Computed values

Formula; Symmetry; Theory; Result
BaPd4O8; R-3m; PBEsol+DMFT; "largest lasting moment of a d shell in the paramagnet 1.428 μB; largest instantaneous moment of a d shell 1.575 μB"
tetragonal Ag4SF2; No. 139; rev-vdW-DF2; electron effective mass 0.47 electron masses
tetragonal Hf4NiP; No. 124; HSE06; calculated band gap 0.00 eV
monoclinic Na2LiCa6N3Se3; No. 12; PBEsol; calculated smallest direct gap 0.656 eV